Bi3InSn2Se8 (C2/m) was studied in GW (G₀W₀@r²SCAN), where its computed VBM–CBM gap equals 0.76 eV.
rhombohedral CsAsPo2 (#166) was studied in r²SCAN+rVV10, where its effective hole mass parallel to the ab plane equals 0.53 m₀ and its c-axis hole effective mass equals 3.2 m₀.
Within DFT-r2SCAN, TlCeAlS4 (P21/m) is found to have a r2SCAN-calculated gap in the absence of spin-orbit effects of 0.58 eV.
Within DFT-r2SCAN, rhombohedral GaPdMg6Ba2 (#166) is found to have a ħω_p (intraband, unscreened) of 2.58 eV, a lowest bare plasma energy over all polarisations of 2.31 eV, an energy of the lowest-lying plasmon of 9.47 eV, a LSPR quality factor −ε′/ε″ (λ = 633 nm) of 0.32, an absorptance averaged over the solar spectrum in the opaque limit of 39 % and a luminous transmittance of a 10 nm thick film of 25 %.
Within r²SCAN+rVV10, cubic In5Se8 (#216) is found to have a first-neighbor distance r(In–Se) of 2.60 Å.
Within DFT-r2SCAN, tetragonal Ga2NiCo (#123) is found to have a Co 3d orbital occupancy per atom of 8.0, an EF-referenced center of mass of the occupied Co 3d partial DOS of -2.12 eV, a Ni 3d orbital occupancy per atom of 8.9, an EF-referenced center of mass of the occupied Ni 3d partial DOS of -2.31 eV, a Ga 4s orbital occupancy per atom of 1.1 and an EF-referenced center of mass of the occupied Ga 4s partial DOS of -7.90 eV.
rhombohedral InCsBrCl (#160) was studied in r²SCAN+rVV10, where its valence-band separation Ev1 − Ev2 equals 1.50 eV.
orthorhombic Y4SbS2 (#63) was studied in DFT-r2SCAN, where its elastic constant C11 equals 142 GPa, its elastic constant C12 equals 58.9 GPa, its elastic constant C13 equals 50.6 GPa, its elastic constant C22 equals 113 GPa, its elastic constant C23 equals 65.0 GPa and its elastic constant C33 equals 129 GPa.
Within DFT-r2SCAN, tetragonal Cd4CaO5 (#87) is found to have a Cd 4d orbital occupancy per atom of 9.9, an occupied Cd 4d band center relative to the valence band maximum of -6.72 eV, an O 2p orbital occupancy per atom of 5.3 and an occupied O 2p band center relative to the valence band maximum of -1.95 eV.
Within DFT-r2SCAN, tetragonal Ni4TaTi (#123) is found to have a density of states at the Fermi energy of 0.41 per eV per atom.
Within DFT-r2SCAN, trigonal In2Sc2Rb2O7 (#162) is found to have a ⟨V_Bader⟩(Rb) of 22.7 Å^3, a ⟨V_Bader⟩(Sc) of 8.4 Å^3, a ⟨V_Bader⟩(In) of 14.1 Å^3 and a ⟨V_Bader⟩(O) of 15.1 Å^3.
Within DFT-r2SCAN, orthorhombic CoFeB2 (#26) is found to have a density of states at the Fermi energy of 0.32 per eV per atom.
monoclinic Cr2AlSrO8 (#8) was studied in r²SCAN+U, where its volume equals 13.6 Å³/atom.
Within DFT-r2SCAN, tetragonal Ga4Pt3MnSr2 (#115) is found to have a magnitude of the Mn spin magnetic moment with spin-orbit coupling of 3.87 Bohr magnetons.
Within DFT-r2SCAN, monoclinic BiTlP2S7 (#14) is found to have a Tl 6s orbital occupancy per atom of 2.0, an occupied Tl 6s band center relative to the valence band maximum of -3.84 eV, a Tl 6p orbital occupancy per atom of 0.8, a Bi 6s orbital occupancy per atom of 2.0, an occupied Bi 6s band center relative to the valence band maximum of -9.75 eV and a Bi 6p orbital occupancy per atom of 2.1.
Within DFT-r2SCAN, tetragonal AgNbHf2 (#123) is found to have an ε′(633 nm) of -3.5 and an imaginary part of the dielectric function at 633 nm of 16.
Within DFT-r2SCAN, La2TiRh3P4 (P-4m2) is found to have an intensity reflection coefficient at 450 nm of 42 %, an intensity reflection coefficient at 550 nm of 51 %, an intensity reflection coefficient at 633 nm of 47 % and an intensity reflection coefficient at 650 nm of 45 %.
orthorhombic Cu3SbS3 (#19) was studied in r²SCAN shifted to the HSE06 gap, where its refractive index at 589 nm for light polarized along a equals 3.33, its refractive index nb at 589 nm equals 3.13 and its refractive index n in the crystallographic c direction at λ = 589 nm equals 3.46.
Within r²SCAN+rVV10, monoclinic Na2O2·8H2O (#15) is found to have an O 2p orbital occupancy per atom of 4.9, an occupied O 2p band center relative to the valence band maximum of -4.17 eV, a H 1s orbital occupancy per atom of 0.4 and an occupied H 1s band center relative to the valence band maximum of -7.54 eV.
Within DFT-r2SCAN, orthorhombic Tl5Ca3 (#63) is found to have a formation energy per atom of -0.41 eV atom⁻¹.
cubic YNaB12 (#225) was studied in DFT-r2SCAN, where its orbital-resolved DOS at EF for Y 4d (eV⁻¹ per Y atom) equals 0.13 and its orbital-resolved DOS at EF for B 2p (eV⁻¹ per B atom) equals 0.037.
Ba2Rh5Sb4 (Fmmm) was studied in DFT-r2SCAN, where its formation energy per atom equals -0.65 eV atom⁻¹.
rhombohedral Sb4S3 (#166) was studied in r²SCAN+rVV10, where its intensity reflection coefficient at 450 nm equals 54 %, its intensity reflection coefficient at 550 nm equals 54 %, its intensity reflection coefficient at 633 nm equals 50 % and its intensity reflection coefficient at 650 nm equals 49 %.
triclinic V3O4F2 (#1) was studied in r²SCAN+U, where its effective electron mass at 20° to the [1−10] direction equals 1.2 m₀, its effective electron mass at 7° to the [01−1] direction equals 5.1 m₀ and its effective electron mass at 19° to the [111] direction equals 17 m₀.